Relaxed structures from a DFT study of Ba on Sn's site in Zn2SnO4 (P4122)

They can include metastable forms and reference structures, such as a clean host or a free molecule. Learned potentials proposed many of the starting structures, and made any amorphous part.

A periodic cell (BaO160Sn39Zn80, charge +3, atomic moments summing to 0.9 μB), relaxed in r2SCAN with forces of up to 0.15 eV/Å left:
280
Lattice="6.133 12.266 -8.6148 6.133 12.266 8.6148 12.266 -6.133 -8.6148" pbc="T T T"
Zn 16.96 6.131 -15.04
O 18.278 7.637 -15.047
O 16.787 3.208 -12.992
O 16.808 6.077 -12.962
O 16.827 9.348 -12.988
Sn 15.304 4.713 -12.905
O 13.809 6.084 -12.855
O 13.875 9.335 -12.87
Zn 18.405 10.907 -12.897
O 19.978 9.361 -12.828
Zn 16.855 7.7 -11.848
O 12.398 10.675 -10.896
O 15.209 10.683 -10.853
Zn 13.641 0.016 -10.792
Sn 13.691 3.067 -10.776
O 12.319 4.568 -10.83
O 15.18 4.56 -10.846
Zn 13.629 6.121 -10.76
Sn 13.759 9.162 -10.82
Sn 19.827 9.208 -10.762
O 18.465 10.713 -10.816
Zn 19.78 12.279 -10.776
O 12.317 1.57 -10.732
O 15.185 1.579 -10.71
O 12.317 7.717 -10.714
O 15.208 7.676 -10.693
O 18.462 7.699 -10.715
O 18.469 13.844 -10.721
O 21.342 13.855 -10.691
Zn 10.87 10.282 -9.87
Zn 10.712 4.529 -9.712
Zn 16.832 4.581 -9.703
Zn 16.853 10.719 -9.701
Zn 11.993 -4.638 -8.76
O 13.814 0.137 -8.697
O 13.854 2.951 -8.71
O 13.828 6.195 -8.66
O 7.76 8.998 -8.69
O 13.848 9.055 -8.736
O 19.965 12.328 -8.678
O 13.854 12.397 -8.714
O 19.987 15.199 -8.703
O 10.714 0.062 -8.567
Zn 12.256 1.429 -8.626
Sn 15.352 1.454 -8.646
O 16.835 6.19 -8.567
Sn 9.188 7.424 -8.649
Zn 12.273 7.467 -8.618
Zn 18.4 7.507 -8.625
Sn 15.337 7.554 -8.619
O 16.835 12.331 -8.569
Zn 18.408 13.646 -8.62
Sn 15.368 13.739 -8.647
Sn 21.459 13.697 -8.627
Zn 12.305 13.761 -8.575
O 10.699 2.92 -8.53
O 10.717 6.12 -8.528
O 10.661 8.903 -8.546
O 16.802 9.068 -8.544
Ba 9.044 12.609 -8.535
O 16.848 15.21 -8.541
O 11.298 11.587 -8.158
Zn 14 10.74 -7.738
Zn 19.948 10.709 -7.552
Zn 7.696 4.536 -7.527
Zn 13.834 4.57 -7.536
Zn 19.927 16.829 -7.546
Zn 13.809 -1.211 -7.337
Zn 7.566 9.842 -6.992
O 11.994 10.896 -7.018
O 15.468 1.587 -6.562
O 9.263 7.721 -6.56
O 15.486 13.845 -6.563
O 9.323 -4.559 -6.528
Zn 10.865 0.019 -6.457
O 9.352 1.583 -6.548
O 12.219 1.569 -6.511
Sn 10.847 3.073 -6.46
Zn 17.026 6.131 -6.473
O 15.462 7.713 -6.546
O 18.318 7.705 -6.536
O 6.123 7.799 -6.537
O 12.195 7.774 -6.507
Sn 10.753 9.179 -6.504
Sn 16.952 9.207 -6.483
Zn 17.027 12.286 -6.478
O 18.34 13.844 -6.524
O 21.588 13.826 -6.548
O 12.271 13.904 -6.514
Sn 10.745 15.342 -6.545
Sn 16.965 15.343 -6.466
Zn 17.01 18.394 -6.472
Sn 10.822 -3.065 -6.426
O 9.345 -1.574 -6.371
O 12.183 -1.554 -6.379
O 6.08 4.579 -6.408
O 9.345 4.559 -6.372
O 12.224 4.576 -6.397
O 15.484 4.57 -6.373
Zn 10.909 6.124 -6.44
Sn 4.61 9.191 -6.436
O 9.259 10.639 -6.372
O 6.011 10.688 -6.364
O 15.434 10.684 -6.401
O 18.317 10.709 -6.424
O 12.168 16.822 -6.437
O 15.458 16.819 -6.381
O 18.334 16.84 -6.406
O 21.577 16.849 -6.375
O 9.455 13.734 -6.303
Zn 11.034 12.529 -6.013
Zn 7.7 1.555 -5.4
Zn 13.835 1.582 -5.373
Zn 13.827 7.694 -5.386
Zn 19.929 13.838 -5.378
Zn 13.881 13.858 -5.374
Zn 19.929 19.953 -5.379
Zn 7.664 7.586 -5.308
Zn 7.707 13.847 -5.346
O 10.711 -0.045 -4.359
O 4.541 3.213 -4.407
O 10.71 3.216 -4.393
O 16.863 3.229 -4.394
O 4.589 6.102 -4.414
O 10.696 6.087 -4.378
O 10.756 9.397 -4.45
O 16.777 9.35 -4.413
O 16.798 12.21 -4.378
O 10.703 15.488 -4.414
O 16.816 15.476 -4.396
Zn 12.261 16.977 -4.354
O 16.826 18.337 -4.376
O 10.718 18.354 -4.358
Zn 6.164 -1.37 -4.35
Sn 9.215 -1.413 -4.303
O 7.71 -0.049 -4.256
O 13.848 -0.049 -4.261
Zn 6.116 4.72 -4.295
Sn 9.208 4.678 -4.299
Sn 15.358 4.715 -4.304
Zn 12.283 4.754 -4.308
O 13.857 6.092 -4.25
O 16.89 6.067 -4.335
O 19.959 9.372 -4.322
Sn 9.173 10.825 -4.272
Sn 15.293 10.849 -4.335
Zn 6.084 10.907 -4.257
Zn 18.381 10.91 -4.336
O 13.739 12.169 -4.313
O 19.954 12.217 -4.267
Sn 9.225 16.978 -4.277
Sn 15.327 16.971 -4.311
Zn 18.386 17.023 -4.312
O 13.815 18.337 -4.268
O 7.709 3.189 -4.232
O 13.873 3.225 -4.222
O 7.688 6.024 -4.222
O 7.728 9.309 -4.245
O 13.783 9.367 -4.226
O 10.724 12.145 -4.162
O 7.684 12.185 -4.24
O 13.853 15.472 -4.216
O 19.963 15.482 -4.231
Zn 12.227 10.825 -4.057
Zn 16.76 7.719 -3.284
Zn 16.847 19.929 -3.258
Zn 4.522 1.575 -3.222
Zn 10.722 1.571 -3.24
Zn 4.57 7.681 -3.228
Zn 10.715 7.675 -3.223
Zn 16.839 13.835 -3.245
Zn 10.704 13.922 -3.175
Zn 10.714 19.966 -3.246
O 2.967 4.561 -2.297
Sn 19.911 9.218 -2.282
O 15.195 10.698 -2.26
Zn 7.52 0.02 -2.169
O 2.752 1.473 -2.22
Sn 7.551 3.05 -2.171
Sn 13.71 3.075 -2.156
O 6.177 4.542 -2.21
O 9.059 4.545 -2.241
O 12.335 4.576 -2.22
O 15.221 4.565 -2.233
Zn 13.637 6.135 -2.161
O 6.194 10.686 -2.21
O 9.061 10.655 -2.226
O 18.485 10.683 -2.234
O 9.064 16.826 -2.219
O 12.317 16.836 -2.221
O 15.194 16.836 -2.238
Zn 13.588 18.416 -2.209
O 6.145 1.541 -2.07
O 9.065 1.589 -2.099
Zn 7.499 6.101 -2.131
O 6.191 7.681 -2.112
O 9.069 7.709 -2.084
O 12.335 7.716 -2.113
O 18.414 7.799 -2.088
Sn 7.557 9.176 -2.149
Sn 13.725 9.201 -2.121
O 12.353 10.698 -2.084
Zn 7.503 12.261 -2.133
Zn 13.665 12.29 -2.135
O 9.052 13.85 -2.076
O 12.34 13.84 -2.1
O 15.189 13.838 -2.08
Sn 13.705 15.351 -2.144
O 12.331 20.041 -2.101
O 15.192 19.973 -2.083
Sn 13.739 21.507 -2.128
O 15.201 7.719 -2.041
Zn 10.704 4.581 -1.093
Zn 16.85 4.563 -1.075
Zn 16.857 10.746 -1.107
Zn 10.714 16.843 -1.076
Zn 4.583 4.486 -1.028
Zn 10.685 10.708 -1.025
O 1.799 3.429 -0.172
O 7.738 2.95 -0.102
O 7.692 6.189 -0.058
O 13.805 6.18 -0.063
O 7.708 9.049 -0.088
O 13.832 9.065 -0.058
O 7.709 12.326 -0.058
O 7.705 15.189 -0.079
O 13.858 15.186 -0.082
O 13.781 18.406 -0.079
O 4.549 6.173 0.043
O 10.691 6.189 0.043
Zn 6.126 7.491 -0.005
Zn 12.232 7.512 -0.016
Sn 9.191 7.56 -0.002
Sn 15.263 7.564 0.046
O 13.846 12.327 -0.047
Zn 12.275 13.64 0.001
Sn 9.206 13.707 -0.011
Sn 15.344 13.696 -0.004
Zn 12.24 19.767 -0.039
O 4.59 2.804 0.06
O 16.828 6.206 0.057
O 10.684 9.047 0.083
O 4.566 9.062 0.059
O 16.776 9.091 0.102
O 10.703 12.335 0.055
O 10.7 15.196 0.07
O 10.705 18.469 0.054
O 10.686 21.337 0.098
O 1.364 2.369 0.584
Zn 7.671 4.575 1.079
Zn 7.705 10.701 1.059
Zn 13.83 10.728 1.093
O 6.076 7.71 2.098
O 9.334 7.708 2.07
O 12.201 7.691 2.089
Sn 4.689 9.197 2.128
Sn 10.834 9.189 2.149
Zn 10.896 12.272 2.147
O 9.359 13.848 2.051
O 12.215 13.836 2.092
Sn 10.844 15.338 2.138
Zn 10.916 18.407 2.126
Zn 4.771 6.147 2.155
O 6.066 10.69 2.151
O 9.35 10.674 2.231
O 12.204 10.697 2.203
O 9.348 16.832 2.198
O 3.187 4.593 2.264
Zn 7.703 13.867 3.123
Zn 7.694 7.685 3.22
O 10.693 9.329 4.228
Zn 6.155 10.803 4.193
O 7.692 12.165 4.165
Sn 9.239 10.831 4.297
O 10.711 12.212 4.256
Sn 9.211 17.009 4.25
O 7.717 9.371 4.421
Zn 7.337 12.439 6.047
O 9.15 10.695 6.427
O 6.32 10.829 6.55

A periodic cell (BaO64Sn15Zn32, charge +4), relaxed in HSE06 with forces of up to 0.15 eV/Å left:
112
Lattice="6.133 6.133 -8.6148 6.133 -6.133 -8.6148 -6.133 6.133 -8.6148" pbc="T T T"
Zn 4.667 6.123 -23.719
O 5.982 4.547 -23.607
O 4.492 6.079 -21.654
O 4.437 3.199 -21.626
O 7.729 3.177 -21.481
Zn 6.052 4.783 -21.521
Zn 4.588 7.656 -20.484
O 2.953 4.559 -19.509
O 6.208 4.568 -19.498
O 6.171 1.554 -19.356
Sn 1.608 3.029 -19.417
Sn 7.54 3.062 -19.407
O 9.057 1.607 -19.307
O 2.922 7.692 -19.327
Zn 4.63 4.53 -18.304
O 7.695 2.966 -17.356
O 7.649 0.13 -17.345
Zn 6.061 1.487 -17.268
O 1.525 6.262 -17.291
Sn 3.089 7.496 -17.283
O 1.684 9.081 -17.325
O 10.617 0.07 -17.185
Sn 9.106 1.478 -17.225
O 4.634 2.908 -17.216
O 2.011 3.306 -17.185
O 4.569 6.159 -17.166
O 1.773 2.35 -16.394
Zn 1.556 4.981 -15.876
Zn 1.368 9.61 -15.481
O -0.105 1.537 -15.25
O 3.217 1.541 -15.178
O 9.306 1.587 -15.173
O 6.075 1.652 -15.154
Sn 4.64 3.129 -15.245
O 3.121 7.752 -15.184
Sn -1.472 3.07 -15.063
O 6.052 4.581 -15.106
Zn -1.415 6.142 -15.079
Zn 4.809 6.166 -15.064
O 0.031 7.852 -15.134
Sn -1.541 9.192 -15.052
O -0.094 4.578 -15.005
O 3.235 4.639 -14.949
Zn 4.827 0.265 -14.761
Zn 1.53 1.563 -13.978
Zn 7.682 1.577 -13.985
Zn 1.553 7.569 -13.852
O 4.615 -2.861 -13.074
O 4.622 3.196 -13.103
Zn 6.192 4.614 -13.102
Sn 9.13 -1.409 -12.97
O -1.557 3.184 -13.019
O -1.539 6.071 -12.993
O 7.636 -2.912 -12.853
Sn 3.026 -1.438 -12.906
O 1.547 -0.079 -12.903
O 4.57 -0.105 -12.899
O 7.578 -0.108 -12.914
O 1.665 3.189 -12.877
Sn -3.011 4.701 -12.923
Zn 0.037 4.719 -12.941
Sn 3.176 4.678 -12.885
O 4.665 6.076 -12.932
O 7.738 3.241 -12.809
O 1.634 5.989 -12.837
Zn 6.065 -1.449 -12.634
Zn 4.509 7.722 -11.873
Zn 4.61 1.628 -11.839
Zn -1.641 7.67 -11.806
O 2.939 -1.606 -10.879
O 0.187 4.519 -10.903
O 3.019 4.492 -10.861
Zn 1.379 -0.012 -10.775
Zn 7.524 0.019 -10.772
O 0.084 1.583 -10.751
Sn 1.53 3.012 -10.834
Sn 7.625 3.102 -10.761
O -3.07 4.519 -10.835
Zn 1.385 6.139 -10.781
O 6.307 -1.645 -10.651
O 2.976 1.534 -10.707
O 6.231 1.634 -10.73
O -3.377 7.528 -10.742
O 6.193 -4.454 -10.582
O 6.375 4.696 -10.639
Zn -1.349 4.158 -9.899
Zn 4.562 -1.529 -9.673
Zn 4.627 4.561 -9.683
O 1.609 2.913 -8.765
Zn 5.805 -4.641 -8.708
O 1.582 0.075 -8.69
Zn 6.09 1.419 -8.674
Zn 0.012 1.346 -8.648
Sn 3.076 1.426 -8.646
O -1.584 2.8 -8.556
O 4.487 -3.165 -8.51
O 4.58 0.081 -8.545
O 4.557 2.924 -8.509
Ba -3.576 5.967 -8.522
O -1.085 5.488 -8.165
Zn 1.672 4.601 -7.765
Zn 1.572 -1.54 -7.558
O -0.352 4.783 -7.102
O 3.207 1.549 -6.576
O -0.09 1.678 -6.534
Sn -1.527 3.063 -6.516
O 3.211 -1.593 -6.366
O -3.054 4.466 -6.362
O 3.111 4.544 -6.411
Zn 1.555 1.598 -5.467
O 1.573 -0.112 -4.462
Zn 1.145 0.19 -2.626

A periodic cell (BaO64Sn15Zn32, charge +4), relaxed in HSE06 with forces of up to 0.25 eV/Å left:
112
Lattice="6.133 6.133 -8.6148 6.133 -6.133 -8.6148 -6.133 6.133 -8.6148" pbc="T T T"
Zn 4.686 6.133 -23.711
O 5.985 4.551 -23.598
O 4.434 3.205 -21.623
O 4.484 6.081 -21.638
O 7.722 3.173 -21.482
Zn 6.031 4.77 -21.5
Zn 4.585 7.659 -20.478
O 2.935 4.558 -19.519
O 6.19 4.55 -19.472
Sn 7.544 3.058 -19.409
O 6.167 1.554 -19.349
O 9.057 1.607 -19.312
O 2.917 7.692 -19.33
Zn 4.595 4.477 -18.288
O 7.71 2.969 -17.356
O 7.678 0.135 -17.342
Zn 6.09 1.488 -17.27
O 1.803 3.354 -17.289
O 1.52 6.25 -17.29
Sn 3.083 7.482 -17.286
O 1.693 9.081 -17.325
O 10.66 0.094 -17.186
Sn 9.141 1.487 -17.233
O 4.606 2.842 -17.173
O 4.562 6.132 -17.169
O 1.681 2.235 -16.648
Zn 1.558 4.922 -15.905
Zn 1.362 9.618 -15.49
O -0.12 1.549 -15.173
O 9.317 1.601 -15.178
Sn 4.684 3.138 -15.223
O 3.123 7.731 -15.188
O 6.119 1.67 -15.146
Sn -1.467 3.079 -15.053
O 6.074 4.6 -15.104
Zn -1.417 6.143 -15.077
Zn 4.804 6.167 -15.069
O 0.035 7.86 -15.139
O 3.26 1.48 -14.972
O -0.09 4.586 -14.991
O 3.235 4.601 -14.956
Sn -1.536 9.198 -15.048
Zn 4.995 0.218 -14.735
Zn 7.727 1.605 -13.974
Zn 1.432 1.559 -13.932
Zn 1.553 7.565 -13.859
O 4.603 -2.851 -13.085
O 4.634 3.2 -13.097
Zn 6.195 4.639 -13.087
Sn 9.123 -1.404 -12.972
O -1.564 3.198 -13.004
O -1.538 6.085 -12.985
O 4.653 6.071 -12.951
O 7.617 -2.893 -12.882
Sn 3.011 -1.436 -12.923
O 1.522 -0.089 -12.882
O 4.545 -0.085 -12.917
O 7.57 -0.096 -12.932
O 1.661 3.188 -12.864
Sn -3.01 4.717 -12.913
Zn 0.035 4.73 -12.932
Sn 3.171 4.671 -12.889
O 7.743 3.257 -12.799
O 1.638 5.99 -12.835
Zn 6.05 -1.446 -12.661
Zn 4.515 7.721 -11.876
Zn 4.61 1.638 -11.828
Zn -1.654 7.683 -11.797
O 2.933 -1.605 -10.89
O 0.196 4.524 -10.894
O 3.032 4.491 -10.859
Sn 7.689 -3.083 -10.822
Zn 1.368 -0.025 -10.764
Zn 7.509 0.027 -10.781
Sn 1.535 3.014 -10.826
Sn 7.629 3.112 -10.752
O -3.063 4.523 -10.825
Zn 1.396 6.143 -10.779
O -3.4 7.557 -10.752
O 6.263 -1.603 -10.707
O 2.976 1.535 -10.706
O 0.085 1.585 -10.747
O 6.229 1.647 -10.726
O 6.152 -4.441 -10.634
O 6.38 4.708 -10.641
Zn -1.339 4.131 -9.905
Zn 4.558 -1.525 -9.68
Zn 4.639 4.576 -9.674
O 1.615 2.914 -8.76
Zn 5.865 -4.616 -8.696
O 1.584 0.077 -8.69
Zn 6.093 1.414 -8.667
Zn 0.006 1.33 -8.648
Sn 3.079 1.428 -8.645
O -1.584 2.782 -8.558
O 4.512 -3.158 -8.507
O 4.578 0.081 -8.543
O 4.557 2.929 -8.507
Ba -3.517 5.961 -8.541
O -1.055 5.472 -8.168
Zn 1.701 4.602 -7.774
Zn 1.592 -1.538 -7.56
O -0.329 4.758 -7.106
O 3.209 1.556 -6.575
O -0.09 1.673 -6.537
Sn -1.538 3.046 -6.519
O 3.215 -1.584 -6.358
O -3.056 4.456 -6.372
O 3.123 4.552 -6.414
Zn 1.554 1.601 -5.47
O 1.574 -0.101 -4.455
Zn 1.149 0.211 -2.615

A periodic cell (BaO64Sn15Zn32, charge +3, net moment 1 μB), relaxed in HSE06 with forces of up to 0.18 eV/Å left:
112
Lattice="6.133 6.133 -8.6148 6.133 -6.133 -8.6148 -6.133 6.133 -8.6148" pbc="T T T"
Zn 4.723 6.133 -23.701
O 4.449 3.198 -21.633
O 4.507 6.069 -21.623
O 7.724 3.167 -21.47
Zn 6.054 4.766 -21.492
Zn 4.594 7.656 -20.48
O 6.189 4.528 -19.456
O 2.946 4.552 -19.542
Sn 7.546 3.04 -19.405
O 6.17 1.538 -19.333
O 9.072 1.6 -19.3
O 2.924 7.708 -19.324
Zn 4.591 4.434 -18.276
O 1.82 3.428 -17.386
O 7.703 0.122 -17.336
O 7.717 2.949 -17.346
O 1.515 6.241 -17.299
Sn 3.08 7.47 -17.284
O 1.651 9.034 -17.322
O 10.685 0.086 -17.189
Ba 2.894 0.297 -17.152
Zn 6.144 1.491 -17.204
Sn 9.159 1.476 -17.22
O 4.578 2.778 -17.184
O 4.55 6.11 -17.181
O 1.406 2.426 -16.669
Zn 1.554 4.935 -15.897
Zn 1.424 9.856 -15.623
O 9.326 1.584 -15.173
Sn 4.61 3.058 -15.191
O 3.127 7.727 -15.199
O -0.112 1.51 -15.077
O 6.132 1.645 -15.127
O 6.025 4.537 -15.111
Zn -1.411 6.131 -15.083
Zn 4.792 6.129 -15.08
O -0.034 7.776 -15.138
Sn -1.526 9.173 -15.054
Sn -1.437 3.043 -15.034
O -0.093 4.575 -14.989
O 3.217 4.595 -14.953
O -0.145 10.661 -14.975
O 3.326 1.472 -14.945
Zn 4.891 0.267 -14.642
Zn 1.577 1.549 -13.98
Zn 7.725 1.6 -13.974
Zn 1.531 7.604 -13.92
O 4.596 -2.87 -13.098
Zn 6.176 4.612 -13.089
Sn 9.146 -1.397 -12.985
O -1.568 3.199 -12.988
O 4.627 3.226 -13.044
O -1.546 6.072 -12.985
O 4.638 6.071 -12.968
O 7.62 -2.876 -12.932
Sn 3.021 -1.445 -12.9
O 1.537 -0.104 -12.862
O 7.598 -0.092 -12.919
O 1.657 3.198 -12.856
Sn -3.016 4.703 -12.923
Zn 0.038 4.736 -12.929
Sn 3.152 4.684 -12.884
O 4.578 -0.137 -12.795
O 7.75 3.245 -12.792
O 1.627 6.02 -12.85
Zn 6.067 -1.446 -12.686
Zn 4.507 7.711 -11.906
Zn 4.6 1.638 -11.818
Zn -1.614 7.686 -11.836
Sn 7.67 -3.072 -10.883
O 2.924 -1.627 -10.864
O 0.167 4.521 -10.887
Zn 1.366 -0.037 -10.761
Zn 7.501 0.034 -10.792
Sn 1.512 3.014 -10.825
O 2.997 4.512 -10.847
O -3.099 4.561 -10.819
Zn 1.397 6.133 -10.774
O -3.384 7.595 -10.828
O 6.168 -4.459 -10.703
O 6.257 -1.609 -10.719
O 2.96 1.54 -10.693
O 0.082 1.571 -10.734
O 6.23 1.647 -10.723
Sn 7.624 3.121 -10.742
O 6.339 4.686 -10.679
Zn -1.383 4.161 -9.879
Zn 4.556 -1.533 -9.682
Zn 4.621 4.566 -9.684
Zn 5.86 -4.636 -8.772
O 1.602 2.91 -8.756
O 1.576 0.06 -8.676
Zn 6.093 1.416 -8.659
O 4.568 0.075 -8.556
Zn -0.006 1.313 -8.648
Sn 3.068 1.421 -8.638
O -1.592 2.775 -8.563
O 4.528 -3.173 -8.499
O 4.544 2.927 -8.51
O -0.991 5.449 -8.16
Zn 1.688 4.593 -7.747
Zn 1.564 -1.561 -7.536
O -0.317 4.767 -7.056
O 3.187 1.553 -6.576
O -0.106 1.65 -6.547
Sn -1.537 3.051 -6.53
O 3.222 -1.614 -6.366
O -3.021 4.502 -6.369
O 3.15 4.552 -6.421
Zn 1.534 1.579 -5.476
O 1.56 -0.12 -4.46
Zn 1.189 0.162 -2.587

A periodic cell (BaO64Sn15Zn32, charge +2), relaxed in HSE06 with forces of up to 0.13 eV/Å left:
112
Lattice="6.133 6.133 -8.6148 6.133 -6.133 -8.6148 -6.133 6.133 -8.6148" pbc="T T T"
Zn 4.746 6.136 -23.705
O 4.489 3.198 -21.629
O 4.559 6.079 -21.62
O 7.741 3.171 -21.472
Zn 6.103 4.774 -21.508
O 2.961 4.556 -19.537
O 6.212 4.551 -19.466
O 6.184 1.546 -19.378
Sn 7.553 3.051 -19.398
O 9.046 1.572 -19.275
O 2.942 7.744 -19.328
Zn 4.604 4.503 -18.287
O 1.764 3.459 -17.399
O 7.655 0.074 -17.298
Zn 6.011 1.476 -17.299
O 7.699 2.945 -17.348
O 1.55 6.287 -17.311
Sn 3.11 7.549 -17.291
O 1.677 9.095 -17.329
O 10.67 0.105 -17.187
Sn 9.091 1.451 -17.189
O 4.61 2.905 -17.201
O 4.559 6.176 -17.187
Ba 2.351 -0.028 -16.93
O 1.394 2.424 -16.711
Zn 7.679 4.56 -16.16
Zn 1.569 4.96 -15.92
Zn 1.443 9.577 -15.454
O 6.106 1.617 -15.152
O 9.327 1.595 -15.161
Sn 4.587 3.003 -15.217
O 3.118 7.773 -15.197
O -0.097 1.524 -15.09
Sn -1.426 3.052 -15.053
O 6.016 4.51 -15.113
Zn -1.407 6.133 -15.083
Zn 4.782 6.094 -15.101
O 0.048 7.837 -15.132
Sn -1.502 9.197 -15.057
O 9.321 -1.565 -15.023
O 3.29 1.418 -15.026
O -0.081 4.591 -14.999
O 3.21 4.583 -14.951
O -0.091 10.665 -15.008
Zn 4.875 0.123 -14.894
Zn 1.605 1.552 -13.97
Zn 7.678 1.586 -13.997
Zn 1.574 7.558 -13.838
O 4.622 3.197 -13.061
Zn 6.172 4.617 -13.12
O 4.558 -2.938 -13.036
Sn 9.195 -1.39 -12.971
O -1.561 3.204 -13.003
O 4.628 6.043 -12.959
O -1.548 6.077 -12.987
O 7.696 -2.905 -12.934
Sn 3.081 -1.439 -12.895
Zn 6.138 -1.431 -12.896
O 1.577 -0.104 -12.863
O 4.603 -0.121 -12.9
O 7.678 -0.062 -12.893
Sn 3.155 4.646 -12.885
Sn -3.016 4.701 -12.932
Zn 0.029 4.718 -12.919
O 1.651 3.181 -12.83
O 7.731 3.251 -12.812
O 1.629 5.979 -12.823
Zn -1.522 1.539 -11.859
Zn 4.61 1.578 -11.879
Zn 4.487 7.69 -11.896
Zn -1.656 7.677 -11.789
Sn 7.68 -3.071 -10.897
O 2.94 -1.619 -10.859
O 0.162 4.512 -10.878
O 6.265 -1.602 -10.812
Zn 1.393 -0.029 -10.764
Zn 7.503 0.029 -10.809
Sn 1.513 3.018 -10.785
Sn 7.618 3.132 -10.758
O 3.004 4.501 -10.842
O -3.124 4.579 -10.843
O 6.161 -4.457 -10.736
O 2.978 1.545 -10.69
O 0.099 1.564 -10.726
O 6.233 1.655 -10.736
Zn 1.396 6.113 -10.741
O -3.4 7.574 -10.745
O 6.353 4.716 -10.636
Zn -1.414 4.328 -9.838
Zn 4.598 -1.522 -9.725
Zn 4.615 4.573 -9.671
Zn 5.787 -4.576 -8.84
O 1.599 0.061 -8.669
Zn 6.109 1.423 -8.681
O 1.613 2.912 -8.718
O 4.597 0.079 -8.558
Zn 0.021 1.343 -8.635
Sn 3.087 1.427 -8.638
O 4.483 -3.152 -8.509
O -1.548 2.873 -8.534
O 4.574 2.923 -8.511
O -1.292 5.867 -8.503
Zn 1.535 4.581 -7.588
O 3.235 1.549 -6.573
O -0.101 1.569 -6.537
Sn -1.451 3.058 -6.477
O -0.13 4.596 -6.481
O 3.224 -1.609 -6.371
O -3.019 4.454 -6.359
Zn 1.554 1.577 -5.492
O 1.566 -0.12 -4.476
Zn 1.22 0.175 -2.605

A periodic cell (BaO64Sn15Zn32, charge +1, net moment 1 μB), relaxed in HSE06 with forces of up to 0.14 eV/Å left:
112
Lattice="6.133 6.133 -8.6148 6.133 -6.133 -8.6148 -6.133 6.133 -8.6148" pbc="T T T"
Zn 4.739 6.133 -23.706
O 4.5 3.195 -21.631
O 4.565 6.078 -21.614
O 7.734 3.182 -21.466
Zn 6.11 4.772 -21.509
O 2.967 4.561 -19.534
O 6.215 4.558 -19.465
Sn 7.552 3.054 -19.391
O 9.044 1.571 -19.271
O 2.946 7.743 -19.32
Zn 4.609 4.514 -18.284
Zn 5.875 1.376 -17.367
O 7.701 2.952 -17.351
O 1.818 3.473 -17.411
O 1.558 6.288 -17.306
Sn 3.118 7.56 -17.283
O 1.662 9.085 -17.329
O 10.655 0.101 -17.188
Sn 9.064 1.443 -17.183
O 4.61 2.935 -17.197
O 4.563 6.182 -17.188
Ba 2.426 0.071 -16.98
O 1.341 2.503 -16.687
Zn 7.671 4.552 -16.16
Zn 1.58 4.969 -15.908
Zn 1.46 9.636 -15.48
O 9.319 1.592 -15.158
Sn 4.605 2.982 -15.212
O 3.119 7.768 -15.193
O -0.111 1.52 -15.086
O 6.106 1.599 -15.147
Sn -1.433 3.051 -15.053
O 6.023 4.501 -15.097
Zn -1.404 6.133 -15.084
Zn 4.782 6.076 -15.101
O 0.035 7.824 -15.135
Sn -1.5 9.195 -15.057
O 9.327 -1.563 -15.021
Zn 4.909 0.04 -15.05
O 3.275 1.451 -15.007
O -0.082 4.59 -15.002
O -0.093 10.662 -15.006
O 3.219 4.585 -14.949
Zn 1.603 1.554 -13.976
Zn 7.662 1.579 -13.997
Zn 1.574 7.581 -13.847
O 4.62 3.199 -13.051
Zn 6.164 4.612 -13.098
O 4.541 -2.958 -13.014
Sn 9.203 -1.395 -12.965
O -1.558 3.199 -13.006
O 4.623 6.043 -12.95
O -1.551 6.073 -12.994
O 7.724 -2.922 -12.925
Sn 3.09 -1.433 -12.904
Zn 6.151 -1.422 -12.913
O 1.579 -0.102 -12.864
O 4.611 -0.12 -12.944
O 7.7 -0.055 -12.877
Sn 3.15 4.645 -12.888
Sn -3.018 4.691 -12.927
Zn 0.025 4.72 -12.913
O 1.638 3.188 -12.832
O 7.732 3.238 -12.816
O 1.626 5.988 -12.835
Zn -1.523 1.545 -11.851
Zn 4.614 1.559 -11.908
Zn 4.489 7.683 -11.879
Zn -1.654 7.674 -11.797
Sn 7.683 -3.07 -10.9
O 2.944 -1.61 -10.862
O 0.149 4.514 -10.875
O -3.139 4.575 -10.852
O 6.266 -1.606 -10.81
Zn 1.399 -0.026 -10.769
Zn 7.515 0.027 -10.804
Sn 1.5 3.025 -10.787
Sn 7.619 3.129 -10.762
O 2.996 4.504 -10.844
O -3.394 7.584 -10.774
O 0.058 7.684 -10.796
O 6.175 -4.47 -10.716
O 0.102 1.558 -10.727
O 2.978 1.551 -10.695
O 6.234 1.647 -10.741
O 6.329 4.697 -10.677
Zn 1.391 6.113 -10.745
Zn 4.596 -1.531 -9.725
Zn -1.387 4.469 -9.723
Zn 4.609 4.576 -9.677
Zn 5.786 -4.589 -8.819
O 1.601 0.06 -8.669
Zn 6.115 1.425 -8.683
O 1.613 2.91 -8.72
O 1.52 6.186 -8.691
O 4.6 0.078 -8.563
Zn 0.021 1.35 -8.632
Sn 3.088 1.425 -8.645
O 4.478 -3.157 -8.508
O -1.538 2.873 -8.52
O 4.572 2.924 -8.513
O -1.391 5.931 -8.482
Zn 1.507 4.58 -7.573
O 3.234 1.55 -6.579
O -0.098 1.536 -6.53
Sn -1.433 3.044 -6.458
O 3.222 -1.609 -6.371
O -3.005 4.444 -6.354
O -0.052 4.501 -6.363
Zn 1.554 1.574 -5.489
O 1.565 -0.124 -4.474
Zn 1.234 0.159 -2.597
